Ba7SrPb2Te10 (space group Amm2) by HSE06 => density 5.500 g/cm³, mean distance to the nearest neighbour 3.396 Å, lattice constant a 6.917 Å, lattice constant b 6.918 Å, lattice constant c 34.57 Å, mean distance from Sr to its 6 nearest neighbours 3.446 Å
MgHf4S8 (space group C2/m), neutral Mg-on-Hf antisite (site 1 of 2), 26-atom cell by LDA => density of states within about 0.4 eV of the Fermi level 0.280 states/eV per atom
intermetallic MoNi₂(10-11) (space group P6/mmm), 10.2 Å slab by GAM => density of states within about 0.2 eV of the Fermi level 1.040 states/eV per atom
silver zinc gallium sulfide AgZnGaS₃ (space group P1) by PET-OMAD-S (machine-learned potential) => volume 20 Å³/atom